Calculated properties

Task: estimate the LAK on r2SCAN geometries result for an O atom (bonded to 2 In, 1 Ga and 1 Zn at 1.93 to 2.35 Å) in a-In–Ga–Zn–O with cation ratio In:Ga:Zn = 5:1:6 (defect-free quenched configuration #1) (remark: such values missed their lab check; a learned potential made the glass).
Answer: NQCC C_Q for ¹⁷O 3.28 MHz